DFT results

crystal; symmetry; method; energy above the convex hull [meV per atom]; crystal binding energy relative to isolated atoms [eV atom⁻¹]; mass per unit volume [g cm⁻³]; formation energy E_f calculated with spin–orbit coupling (SOC) [eV atom⁻¹]
trigonal Sb2Sn2Te5; #164; r2SCAN+rVV10; 2; 2.98; 6.39; -0.188